Computed values

reduced-density amorphous InGaZnO4 (ρ = 5.53 g cm⁻³), O atom (bonded to 1 In and 3 Zn at 1.88 to 2.12 Å), undefected host, quenched structure no. 2 by HSE06 on r2SCAN geometries (remark: such values missed their lab check; a learned potential made the glass) => nuclear quadrupole coupling constant C_Q of ¹⁷O -1.58 MHz